First-principles data

Calculations on the Fe<sub>3</sub>Mn<sub>2</sub> (100) surface (No. 12) (film thickness 3.5 Å) with SevenNet-0 (machine-learned potential) yield a surface energy of 1.94 J/m2. With TPSS, we obtain for F<sub>3</sub>La<sub>4</sub>N<sub>3</sub> (No. 10) a calculated band gap of 1.43 eV. Calculations on a Sb substitutional on Ti (Sb<sub>Ti</sub>) in OTeTi (No. 156) (1-in-9 replacement) with DFT-PBEsol (remark: doubtful) yield a density of states within about 0.4 eV of the Fermi level of 0.438 states/eV per atom. Calculations on the (001) surface of rock-salt TlBr (Fm-3m) (13.5 Å film) with PBE+rVV10L (remark: doubtful: it includes the strain energy of another functional's geometry) yield a surface energy of 0.14 J/m2. Calculations on the PtSeTe (11-20) surface (No. 156) (film thickness 9.8 Å) with DFT-PBE (remark: doubtful) yield a density of states within about 0.2 eV of the Fermi level of 0.372 states/eV per atom. Calculations on O<sub>4</sub>TiZr (No. 119) with DFT-PBEsol yield an energy of formation of -3.31 eV/atom. Experimentally, O4TiZr (Pbcn) has a formation enthalpy of -2024.1 kJ/mol (298 K). With DFT-PBE, we obtain for a neutral Nb monovacancy (V<sub>Nb</sub>) in C<sub>4</sub>NbTa<sub>3</sub> (No. 221) (32-atom simulation cell) a mean outward shift of the defect site's first shell of neighbours of 0.008 Å and a largest shift of a host atom of 0.060 Å. Calculations on the CaO<sub>6</sub>V<sub>2</sub> (110) surface (No. 12) (film thickness 13.8 Å) with DFT-PBEsol yield a calculated smallest direct gap of 2.367 eV. With DFT-PBEsol, we obtain for the Cd<sub>4</sub>Te<sub>5</sub>Zn (100) surface (No. 44) (film thickness 6.9 Å) an ionization energy of 5.26 eV. With DFT-PBEsol, we obtain for a (010) film of Cd2SnO4 (about 10 Å thick, with Ge for the outermost Cd) an electron affinity of 4.52 eV. Calculations on C<sub>5</sub>Hf<sub>2</sub>Ti<sub>6</sub> (No. 166) with revTPSS yield a density of states within about 0.4 eV of the Fermi level of 0.475 states/eV per atom. With MACE-MPA-0+D3(BJ) (machine-learned potential), we obtain for ScSiGeNbO8 (I-4m2) an elastic Debye temperature of 620.3 K. With DFT-r2SCAN, we obtain for an As substitutional on Se (As<sub>Se</sub>) (6-fold site) in a sheet of Sb<sub>4</sub>Se<sub>3</sub>Te<sub>3</sub> (1-in-6 replacement) a work function of 5.29 eV. Calculations on GeN<sub>8</sub>Si<sub>2</sub>Sn<sub>3</sub> (No. 6) with SevenNet-l3i5 (machine-learned potential) yield a bulk modulus of 122 GPa. Calculations on CaO<sub>6</sub>SrTi<sub>2</sub> (No. 121) with DFT-PBE yield a lattice constant a of 5.474 Å, a lattice constant c of 7.882 Å, a density of 4.492 g/cm³, a mean distance to the nearest neighbour of 2.081 Å and a shortest distance between two atoms of 1.970 Å. With DFT-r2SCAN, we obtain for an O substitutional on B (O<sub>B</sub>) in alpha-B<sub>2</sub>Mo (No. 191) (1-in-16 replacement) a substitution energy of 1.27 eV. Calculations on a film with its surfaces parallel to the (11-20) planes of AlGaSr (thickness: approx. 11 Å) with DFT-PBE yield a density of states within about 0.2 eV of the Fermi level of 0.893 states/eV per atom. With DFT-PBE, we obtain for the cuprite-type Ag<sub>2</sub>O (111) surface (film thickness 5.6 Å) a surface energy of 0.49 J/m2. Calculations on the (010) surface of TiMo (Cmmm) (4.7 Å film) with r²SCAN+SOC yield a work function of 4.67 eV. With PBE+D3, we obtain for an isolated sheet of Ga<sub>2</sub>SSe (No. 164) (3 monolayers) (remark: doubtful) an ionization energy of 5.74 eV. Calculations on InAlP2 (Pmc21) with HSE06@PBE yield a calculated band gap of 2.20 eV. Measurements on Al0.5In0.5P (alloy, F-43m) find a smallest direct gap of 2.61 eV (film, 6e+17 carriers per cm³, p-type cladding layer in laser structure, photoreflectance). With PET-MAD-S 1.6 (machine-learned potential), we obtain for C<sub>4</sub>Si<sub>3</sub>Sn (No. 8) an elastic Debye temperature of 558.4 K. With DFT-r2SCAN, we obtain for an isolated sheet of MgO<sub>8</sub>Sn<sub>6</sub>Zn a hole mass (harmonic mean over directions) of 8.255 m_e. With DFT-PBE, we obtain for a B substitutional on N (B<sub>N</sub>) (site 1 of 3) in CN<sub>3</sub>Zr<sub>6</sub> (No. 146) (1-in-9 replacement) a density of states within about 0.4 eV of the Fermi level of 0.591 states/eV per atom.